Computed values

As measured, CaTiO3 (Pnma) has a band gap of 3.4 eV (n-type). We ran PBE0 on tetragonal CaTiO3 [I4/mcm] and found that its calculated bandgap is 4.55 eV.

When BaCaCu8P4 [C2/m] is calculated with hybrid DFT (HSE06), the calculated bandgap is 0.00 eV.